HISS gives O_i point defect near the interface of a-Al2O3 on a-InGaZn4O7 (depth of 4.4 Å in amorphous Al2O3 from interface 1, 3 Al neighbor(s) in charge state +2, 4 Al neighbor(s) in charge state -2) (remark: one site in one model; shallow levels aren't counted; includes a wider rearrangement of the stack; the defect moves or rebonds away from this site; its depth differs with its charge) an energetically favored charge state with the Fermi level at the top of the valence band of amorphous InGaZn4O7 of 2 e and an equilibrium charge state at EF = EC in a-InGaZn4O7 of -2 e.